Formula & Symmetry & System & Theory & Remark & Result \\
\hline
beta-Si3N4 & P63/m & Ca on Si's site, charge -2, no free-carrier scattering, 1e20 defects/cm³, averaged over directions & HSE06 (partly with r2SCAN force constants) + T-matrix and Boltzmann transport & the same calculation in r2SCAN missed its lab check on dopants that give free carriers; the defect's scattering is probably a little low; this method makes the pure crystal's conductivity far too high & defect contribution to the thermal resistivity at room temperature 13 m K/kW \\
the reaction Ir(EtCp)(cod)* → Ir(cyclo[C(CHCH3)CHCHCHCH])(cod)* + H* on Ir(111) precovered with 3.7 NH per nm² & - & 1.61 nm² cell, cod: 1,5-cyclooctadiene & optB88-vdW//rev-vdW-DF2 & the same calculation in rev-vdW-DF2 missed its lab check on clean surfaces' barriers; the search may have missed a lower arrangement of the layer; any barrier to entering the layer is left out & transition-state level on the energy profile, with the gas-phase reactant as zero -0.17 eV \\
CH2CHCHC adsorbed on Co/Si-terminated CoSi(100) & - & - & rev-vdW-DF2 & this method missed its lab check & formation energy ΔE$_{f}$ with respect to gaseous CH$_{4}$ and H$_{2}$ 4.24 eV \\
otherwise H-covered 4H-SiC(000-1) & - & reaction C2H4(g) → C2H4* (addition to dangling bonds; one C atom bonds to the bare site) at a bare C atom, a neighbouring C bears H, 0.98 nm² cell & r2SCAN+rVV10 & this method missed its lab check on barriers & energy barrier measured from the adsorbed state 0.10 eV; ΔE‡ measured from the infinitely separated reactants -0.10 eV; reverse activation energy 0.80 eV; overall barrier height, largest energy difference between any state and a later, higher one 0.10 eV \\
GaAs & F$\bar{4}$3m & (111) intrinsic stacking fault, biaxially stretched by 2% in the plane, recurring with a period of 45 Å & HSE06 on r2SCAN geometries & not checked against measurements; a shift away from the gap comes only from the repetition & calculated band-gap shrinkage -0.017 eV; ΔE$_{VBM}$ (E$_{VBM}$ minus that of the perfect crystal) -0.007 eV; E$_{CBM}$ − E$_{CBM}$(perfect crystal) 0.011 eV \\
BP & F$\bar{4}$3m & In substituting for B at the (111) coherent twin boundary, rotational twin, charge state 0 & HSE06 on r2SCAN geometries (VASP) & not checked against measurements & segregation energy at the site closest to the fault plane (negative = bound) -0.179 eV \\
bare TiN (100) substrate & - & Si atom (bonded to 3 H and N; one of 2 alike) of intact adsorbed trisilylamine, adsorption density 0.86 nm⁻² & r2SCAN+rVV10 & at best metastable, as a reacted form is lower & minimum Si–H bond length 1.47 Å; largest bonded Si–H distance 1.50 Å; d(Si–N) 1.77 Å; vertical position with respect to the top non-H surface atom prior to adsorption 2.8 Å \\
OH-terminated amorphous SiO$_{2}$ (4.1 OH nm⁻²) & - & reaction O-[C3H9Si]* + AlCl3 → O-AlCl2* + [C3H9Si]Cl at a full inhibitor layer of (dimethylamino)trimethylsilane (bound by SiMe3(NMe2) + H* → SiC3H9* + C2H7N; 2.8 per nm²), less one molecule per cell,, 1.45 nm² surface unit cell, gas-phase pressure of 10 Pa & transition-state theory on r2SCAN+rVV10 & not checked against measurements; one patch of a glass that a learned potential made; the slab has a lower form; with estimated vibrations & log10 of the attempt frequency for reaction from the adsorbed state in s⁻¹ at 250 °C 13.1; log10 of the first-order rate constant for reaction of the adsorbed species, in s⁻¹, at 250 °C -2.3 \\
SiO$_{2}$ on (001)-oriented Ge & - & Ge atom (bonded to 1 H at 1.53 Å and 3 Ge at 2.44 to 2.50 Å; 0.7 Å into the Ge from the interface) in a stack & HSE & one small model of the interface & ground-state Ge partial charge from intrinsic atomic orbitals 0.08 e \\
reaction SnCl$_{4}$(g) + SiH$_{2}$Cl$_{2}$(g) → Sn(SiHCl$_{2}$)Cl$_{3}$(g) + HCl(g) & - & - & PW6B95-D3(BJ)//ωB97X-D3(BJ) & not checked against measurements & 298 K activation enthalpy for the singlet channel measured from the separated-reactant asymptote 201.7 kJ mol⁻¹ \\
CaPdPb & Pnma & r2SCAN-relaxed structure, b < a < c & PBEsol + Boltzmann transport with a constant mean free path & the same calculation in r2SCAN missed its lab check & weak-field ordinary Hall coefficient at 295 K with the magnetic field along the a axis 0.208 ×10⁻¹⁰ m³/C; low-field Hall coefficient R$_{0}$ for H ∥ b at T = 295 K -2.43 ×10⁻¹⁰ m³/C; ordinary Hall coefficient R$_{0}$ in the low-field limit (T = 295 K, H ∥ c, negative for electrons) -3.24 ×10⁻¹⁰ m³/C; directionally averaged low-field Hall coefficient R$_{0}$ at T = 295 K -1.82 ×10⁻¹⁰ m³/C \\
isolated neutral B–K atom pair & - & lowest state found, E(AB) − E(A) − E(B) & scalar-relativistic LDA & not checked against measurements & E$_{int}$ at R = 1.3 Å 7.421 eV; E$_{int}$ at R = 1.4 Å 5.056 eV; E$_{int}$ at R = 1.5 Å 3.422 eV; E$_{int}$ at R = 1.6 Å 2.219 eV; E$_{int}$ at R = 1.8 Å 0.583 eV; E$_{int}$ at R = 2 Å -0.376 eV \\
an isolated pair of neutral Ge and Sb atoms & - & lowest electronic state found, positive if the Sb end is positive & scalar-relativistic r2SCAN & - & dipole moment at a separation of 1.3 Å 0.41 D; dipole moment at a separation of 1.4 Å 0.34 D; dipole moment at a separation of 1.5 Å 0.27 D; dipole moment at a separation of 1.6 Å 0.21 D; dipole moment at a separation of 1.8 Å 0.07 D; dipole moment at a separation of 2 Å -0.07 D \\
aqueous oxidation of the Si-Si bond of SiF-Si at a corner of a ten-atom cage cut from silicon and capped with H, as on a (111) face (a cluster model of silicon) by H2O2 & - & explicit solvation by 3 extra waters, 1 molar etchant, oxidation in more than one elementary step & ωB97M-V/C-PCM//B3LYP-D4 & this method missed its lab check & Gibbs free energy of the reactant complex relative to the separated reactants at 25 °C 35.5 kJ mol⁻¹; Gibbs free energy of the intermediate (adduct) relative to the separated reactants at 25 °C 86.7 kJ mol⁻¹; ΔG(isolated reactants → TS2) at 25 °C (Si-O formation, Si-Si and O-O cleavage and 2 H transfers in TS2) 96.6 kJ mol⁻¹; G(product complex) − G(separated reactants) at 25 °C -472.7 kJ mol⁻¹ \\
B in place of one Si atom 0.6 Å below the Si-terminated hexagonal MoSi2(10-11) surface & - & - & r2SCAN+rVV10 on rescaled rev-vdW-DF2 geometries & the same calculation in rev-vdW-DF2 missed its lab check on pure metals & substitution energy of B for Si (B referenced to gas-phase BH$_{3}$ minus 3/2 H$_{2}$, Si to solid Si) 0.28 eV; segregation energy relative to the equivalent site 4.5 Å below the surface (negative if this site is favored) -0.22 eV \\
the gas-phase dissociative electron attachment e⁻ + GeMeF → GeMe⁻ + F & - & - & r2SCAN-D4//ωB97X-D3(BJ) & not checked against measurements & thermochemical threshold at 0 K 4.47 eV \\